DFT results

WMo2AlN4 in Cm / DFT (PBE) / bulk modulus 126 GPa
Ca2O6SnTi in P4/mmm / MACE-MPA-0 (machine-learned potential) / bulk modulus 169 GPa
ordered Ta0.5Nb0.5ReSi4 in P-1 / PET-OMAD-S (machine-learned potential) / bulk modulus 198 GPa
Ga4TeS3Se2 in P1 / MACE-MPA-0 (machine-learned potential) / bulk modulus 31 GPa
O4SiTh in I41/amd / MACE-MPA-0 (machine-learned potential) / bulk modulus 157 GPa
Al3InP4 in P-43m / GFN1-xTB (tight binding) / bulk modulus 69 GPa
FePd in P-6m2 / MEAM (force field) / bulk modulus 172 GPa
HfS8SnW2 in C2/m / PET-OMAD-S (machine-learned potential) / bulk modulus 38 GPa
As2BeGe in R3m / SevenNet-l3i5 (machine-learned potential) / bulk modulus 73 GPa
ordered Ta0.5Nb0.5N in Imm2 / MACE-MPA-0 (machine-learned potential) / bulk modulus 407 GPa
ordered AlSb0.5As0.5 in P-4m2 / r2SCAN+D3(BJ) / bulk modulus 67 GPa
ordered Sc0.25In0.75N in Pm-3m / DFT-LDA / bulk modulus 190 GPa